Simulation summary

At the r2SCAN level, a vanadium dopant on a Cr site in calcium lanthanum chromium oxide (CaLa₂CrO₆) in R3̄, No. 148 (site fraction 1/4) shows a spin polarisation near the Fermi level of 97.25 %, a net spin moment of the cell of 7 μB and a largest spin moment on one atom of 2.031 μB. According to r2SCAN, the (100) face of Mg-Sc-Pt compound MgSc₂Pt₂ in P4/mbm, No. 127 (3.7 Å thick) has a work function of 3.2 eV. At the MS0 level, the neutral H self-interstitial in RbHS in Cmcm, No. 63 (simulation box of 24 atoms) shows a calculated widest gap near the Fermi level of 2.475 eV and a calculated gap between filled and empty levels of 1.106 eV. According to LDA, an ultrathin sheet of ZrS₂I₂ in P1̄, No. 2 (thickness 1 layer) has an electron affinity of 4.8 eV. At the LDA level, the (112̄0) face of BeSrSbH in P3m1, No. 156 (12.6 Å thick) shows an electron affinity of 3.4 eV. According to PBEsol, the (110) face of niobium telluride (Nb₅Te₄) in I4/m, No. 87 (14.5 Å thick) has a density of states within about 0.2 eV of the Fermi level of 0.552 states/eV per atom. At the HSE06 level, the (100) face of lutetium copper oxide (LuCuO₃) in Pnma, No. 62 (9.1 Å thick) shows a calculated smallest direct gap of 1.838 eV. At the PBEsol level, a neutral Al vacancy in InAl2As3 in Cmc21 (36-atom cell, from the pure elements) (remark: doubtful) shows a defect formation energy of 3.9 eV. At the SCAN level, calcium silver aluminum sulfide (CaAg₂AlS₄) in I4̄2m, No. 121 shows a density of states within about 0.4 eV of the Fermi level of 0.252 states/eV per atom. At the BEEF-vdW level, chromium tungsten boride (CrW₇B₈) in C2, No. 5 shows an energy of formation of -0.4 eV per atom. According to PBEsol, the (101̄0) face of cobalt aluminum silicide (Co₂AlSi₂) in P3̄m1, No. 164 (13.5 Å thick) has a density of states within about 0.2 eV of the Fermi level of 0.407 states/eV per atom. According to SCAN, a neutral Zn vacancy (site 1 of 2) in Mg3Zn3S5Se in Cm (36-atom cell, from the pure elements) (remark: doubtful: it includes the strain energy of another functional's geometry) has a defect formation energy of 4.7 eV. According to PBEsol, the (100) face of Y-Pt-Cu compound YPt₂Cu₂ in I4/mmm, No. 139 (5.6 Å thick) has a calculated band gap of 0.0 eV. According to r²SCAN+D3(BJ), the neutral Hf self-interstitial in hafnium zirconium vanadium sulfide (HfZrVS₆) in R3, No. 146 (simulation box of 36 atoms) has a net spin moment of the cell of 8 μB and a largest spin moment on one atom of 1.754 μB. At the LDA level, a neutral In monovacancy (10-fold site) in Zr-In compound Zr₂In₉ in P3̄, No. 147 (simulation box of 33 atoms) shows a density of states within about 0.4 eV of the Fermi level of 0.433 states/eV per atom. At the AM05 level, a Re dopant on a W site (next to 8 V and 6 W) in Ta-V-W compound TaV₂W₃ in P4/mmm, No. 123 (site fraction 1/12) shows a density of states within about 0.4 eV of the Fermi level of 0.756 states/eV per atom. According to r2SCAN, AuK₂I₃Br₂ in P1̄, No. 2 has a volume of 39 Å³ per atom. At the PET-MAD-S 1.6 (machine-learned potential) level, the Sr-Pd-Ga-Sn compound SrPd₂GaSn in P4/nmm, No. 129 shows a volume of 22 Å³ per atom. At the PBEsol level, an Al dopant on a Ge site (site 1 of 3) in strontium palladium nickel germanide (Sr₂PdNi₃Ge₄) in C222, No. 21 (site fraction 1/12) shows a density of states within about 0.4 eV of the Fermi level of 0.603 states/eV per atom. According to PET-OMat-S (machine-learned potential), the neutral Pd self-interstitial in palladium niobium sulfide (PdNb₂S₆) in C2/m, No. 12 (27-atom supercell, elemental reference states) (remark: doubtful: it includes the strain energy of another functional's geometry) has a defect formation energy of -0.2 eV. At the HSE06 level, scandium vanadium oxide (ScVO₄) in Cmcm, No. 63 shows a lattice constant a of 5.659 Å, a lattice constant b of 8.472 Å and a lattice constant c of 6.538 Å. At the MS-PBEl level, the (112̄0) face of Pt-Au-Ag compound PtAuAg₂ in P6̄m2, No. 187 (4.2 Å thick) shows a work function of 4.7 eV. According to r²SCAN+D3(BJ), a S dopant on a Br site in PtRb₂Br₂I₄ in I4/mmm, No. 139 (site fraction 1/8) has a net spin moment of the cell of 1 μB and a largest spin moment on one atom of 0.544 μB. At the LDA level, the (101) face of Mg-La-Ag compound Mg₂La₃Ag in P4/mmm, No. 123 (11.0 Å thick) (remark: doubtful: it includes the strain energy of another functional's geometry) shows a surface energy of 1.0 J/m². At the r2SCAN level, neutral La on the Ca site in Ca-La-Zn compound CaLa₂Zn in P4mm, No. 99 (simulation box of 32 atoms) shows a density of states within about 0.4 eV of the Fermi level of 1.126 states/eV per atom. At the PBEsol level, a neutral Ti monovacancy in lanthanum yttrium titanium oxide (LaYTiO₅) in P1, No. 1 (simulation box of 32 atoms) (remark: doubtful: it relaxed to a cell whose proportions differ from the given one's by over 8%) shows a net spin moment of the cell of 4 μB and a largest spin moment on one atom of 1.039 μB. At the HISS level, the (110) face of lanthanum aluminum silicide (La₂AlSi) in P2₁/m, No. 11 (10.0 Å thick) (remark: doubtful: it includes the strain energy of another functional's geometry) shows a surface energy of 1.2 J/m². At the r2SCAN level, the (110) face of ordered ZnSe₀.₅Te₀.₅ in I4̄2d, No. 122 (10.4 Å thick) shows a surface energy of 0.4 J/m². According to PBEsol, neutral Ga on the Pt site in barium platinum gallium germanide (Ba₂Pt₆GaGe) in R3̄m, No. 166 (30-atom supercell, elemental reference states) has a defect formation energy of 0.3 eV. According to r²SCAN0, ordered GeS₀.₃₇₅Te₀.₆₂₅ in Cm, No. 8 has a calculated widest gap near the Fermi level of 1.687 eV and a calculated gap between filled and empty levels of 1.687 eV. According to r²SCAN+D3(BJ)-ATM, an ultrathin sheet of copper tin chloride (Cu₂SnCl₆) has an electron affinity of 5.0 eV. According to PBEsol, the (110) face of Nb-Rh-Au compound Nb₂RhAu₂ in Immm, No. 71 (9.3 Å thick) has a density of states within about 0.2 eV of the Fermi level of 0.878 states/eV per atom.